Simulation summary

compound & symmetry & case & theory & density of states within about 0.4 eV of the Fermi level [states/eV per atom] \\
\hline
HfV6P4 & P-6m2, no. 187 & neutral vanadium-on-phosphorus antisite defect (9-fold site), 33 atoms per supercell & HSEsol & 0.599 \\